Calculated properties

Within r²SCAN+rVV10, GeInPt(100) [#216] is found to have a work function of 4.65 eV.
NbSi2Zr2(211) [#127] was studied in r2SCAN meta-GGA, where its work function equals 3.91 eV.